Calculated properties

We ran ωB97X-D3(BJ) on the reactant complex of the gas-phase ligand exchange Ru(C2H5)Cp(CO)2 + AlH(CH3)2 → RuHCp(CO)2 + Al(C2H5)(CH3)2 (singlet) and found that its Al-C distance (bond that the reaction forms) is 3.03 Å and its Al-C Mayer bond order (bond that the reaction forms) is 0.06.